Compound, System, Method, Remark, Result
reaction AlH3(N(CH3)3)* → AlH2(N(CH3)3)* + H* on Al-terminated θ-CuAl2(001) precovered with 2.2 acac per nm², "1.83 nm² cell, acac: acetylacetonate", harmonic transition-state theory on RPBE//rev-vdW-DF2, "the surface itself rearranges; the layer rearranges into a higher form than its reference, and a lower one may exist; the layer has a lower arrangement that the search missed; the barrier may be too high, as the path starts above the reactants' lowest state; may be too fast, as any rise to the separated fragments isn't counted; the reactant is unbound in this method, so this means little", log10 of the rate constant of the forward reaction in s⁻¹ at 200 °C 6.7; log10 of the rate constant of the forward reaction in s⁻¹ at 300 °C 7.8; log10 of the rate constant of the forward reaction in s⁻¹ at 400 °C 8.6
elementary step AlH(CH3)2Cl* + * → AlH(CH3)2* + Cl* on RuAl(100) with Al termination, -, harmonic transition-state theory on optB88-vdW//rev-vdW-DF2, the same calculation in rev-vdW-DF2 missed its lab check on barriers, "log10 of the rate constant of the forward reaction in s⁻¹ at 200 °C 11.7; log10 of the rate constant of the forward reaction in s⁻¹ at 300 °C 11.9; log10 of the rate constant of the forward reaction in s⁻¹ at 400 °C 12.0; log10 of the site-normalized backward rate constant in s⁻¹ at unit coverages, 300 °C 11.2"
the reaction CH3CHCH2* → CH3CCH2* + H* on Si-terminated tetragonal WSi2(112), -, harmonic transition-state theory on rev-vdW-DF2, this method missed its lab check on barriers, "log10 of the rate constant of the forward reaction in s⁻¹ at 200 °C 1.4; log10 of the rate constant of the forward reaction in s⁻¹ at 300 °C 3.4; log10 of the rate constant of the forward reaction in s⁻¹ at 400 °C 4.9; log10 of the site-normalized backward rate constant in s⁻¹ at unit coverages, 300 °C 1.6; log10 of the reactive sticking coefficient at 300 °C -3.3"
reaction MoH2Cp2* → MoH2(cyclo[CCHCHCHCH])(Cp)* + H* on Si-terminated tetragonal MoSi2(112) precovered with 15.7 Si per nm², in-plane cell area 1.65 nm², harmonic transition-state theory on RPBE//rev-vdW-DF2, "the surface itself rearranges; the layer rearranges into a lower form than its reference; an adsorbed state may be short-lived; the barrier may be far too high, as the path may not begin at the reactant's lowest pose; the search may have missed a lower arrangement of the layer; the layer is metastable; may be too fast, as any rise to the separated fragments isn't counted", log10 of the rate constant of the forward reaction in s⁻¹ at 200 °C -9.5; log10 of the rate constant of the forward reaction in s⁻¹ at 300 °C -5.5; log10 of the rate constant of the forward reaction in s⁻¹ at 400 °C -2.7
step in which adsorbed MoBr4 and adsorbed B react to give adsorbed MoBr3 and adsorbed BBr on Mo(110), -, harmonic transition-state theory on optB88-vdW//rev-vdW-DF2, "the same calculation in rev-vdW-DF2 missed its lab check on barriers; only an estimate, as no saddle converged; a reactant or product has no intact minimum; further bonds break past the saddle", base-10 logarithm of the per-site forward rate constant in s⁻¹ at 200 °C and unit coverages 3.2; base-10 logarithm of the per-site forward rate constant in s⁻¹ at 300 °C and unit coverages 4.8; base-10 logarithm of the per-site forward rate constant in s⁻¹ at 400 °C and unit coverages 6.0
step in which adsorbed RuCl4 and adsorbed Al react to give adsorbed RuCl3 and adsorbed AlCl on Ru(0001), -, harmonic transition-state theory on r²SCAN+rVV10//rev-vdW-DF2, the same calculation in rev-vdW-DF2 missed its lab check on barriers; further bonds break past the saddle, "base-10 logarithm of the per-site forward rate constant in s⁻¹ at 200 °C and unit coverages 8.5; base-10 logarithm of the per-site forward rate constant in s⁻¹ at 300 °C and unit coverages 9.3; base-10 logarithm of the per-site forward rate constant in s⁻¹ at 400 °C and unit coverages 9.8; log10 of the site-normalized backward rate constant in s⁻¹ at unit coverages, 300 °C 6.8"
elementary step Si3H8(ads) + Cl(ads) → SiH3SiH2SiH2(ads) + HCl(ads) on the Si-terminated (111) surface of NiSi2, -, harmonic transition-state theory on optB88-vdW//rev-vdW-DF2, the same calculation in rev-vdW-DF2 missed its lab check on barriers, "base-10 logarithm of the per-site forward rate constant in s⁻¹ at 200 °C and unit coverages -3.2; base-10 logarithm of the per-site forward rate constant in s⁻¹ at 300 °C and unit coverages -0.4; base-10 logarithm of the per-site forward rate constant in s⁻¹ at 400 °C and unit coverages 1.5; log10 of the site-normalized backward rate constant in s⁻¹ at unit coverages, 300 °C 5.2"
"SiCl3CH3(ads) → CH3(ads) + SiCl3(ads) on HfSi(210) (Si termination, cell axes b < c < a)", -, harmonic transition-state theory on rev-vdW-DF2, "this method missed its lab check on barriers; only an estimate, as no saddle converged", "log10 of the rate constant of the forward reaction in s⁻¹ at 200 °C 3.1; log10 of the rate constant of the forward reaction in s⁻¹ at 300 °C 4.5; log10 of the rate constant of the forward reaction in s⁻¹ at 400 °C 5.6; log10 of the site-normalized backward rate constant in s⁻¹ at unit coverages, 300 °C -1.2; log10 of the reactive sticking coefficient at 300 °C -5.9"
the reaction Al(C2H5)Cl2* → AlCl2* + C2H5* on Al/Rh-terminated RhAl(110), -, harmonic transition-state theory on r²SCAN+rVV10//rev-vdW-DF2, the same calculation in rev-vdW-DF2 missed its lab check on barriers, "log10 of the rate constant of the forward reaction in s⁻¹ at 200 °C 7.9; log10 of the rate constant of the forward reaction in s⁻¹ at 300 °C 8.6; log10 of the rate constant of the forward reaction in s⁻¹ at 400 °C 9.1; log10 of the site-normalized backward rate constant in s⁻¹ at unit coverages, 300 °C 10.3; log10 of the reactive sticking coefficient at 300 °C 0.0"
Si2H6* + F* → SiH3SiH2* + HF* on Ir(111) predosed to 11.6 F per nm², in-plane cell area 1.03 nm², harmonic transition-state theory on rev-vdW-DF2, "this method missed its lab check on clean surfaces' barriers; a pose with a barely broken bond is lower; an adsorbate has partly split; an adsorbed state may be short-lived; it may split as it lands; only an estimate, as no saddle converged; may be too fast, as any rise to the separated fragments isn't counted", base-10 logarithm of the per-site forward rate constant in s⁻¹ at 200 °C and unit coverages 8.5; base-10 logarithm of the per-site forward rate constant in s⁻¹ at 300 °C and unit coverages 9.3; base-10 logarithm of the per-site forward rate constant in s⁻¹ at 400 °C and unit coverages 9.8
reaction SiHI2* → SiHI* + I* on Si-terminated ZrSi2(021) (axes c < a < b), -, harmonic transition-state theory on optB88-vdW//rev-vdW-DF2, the same calculation in rev-vdW-DF2 missed its lab check on barriers, "log10 of the rate constant of the forward reaction in s⁻¹ at 200 °C 11.7; log10 of the rate constant of the forward reaction in s⁻¹ at 300 °C 11.9; log10 of the rate constant of the forward reaction in s⁻¹ at 400 °C 12.0; log10 of the site-normalized backward rate constant in s⁻¹ at unit coverages, 300 °C 4.5"
the reaction SiCH3* → CH3* + Si* on Si-terminated PtSi(011) (axes b < a < c), -, harmonic transition-state theory on RPBE//rev-vdW-DF2, -, "log10 of the rate constant of the forward reaction in s⁻¹ at 200 °C -2.0; log10 of the rate constant of the forward reaction in s⁻¹ at 300 °C 0.6; log10 of the rate constant of the forward reaction in s⁻¹ at 400 °C 2.5; log10 of the site-normalized backward rate constant in s⁻¹ at unit coverages, 300 °C -3.1"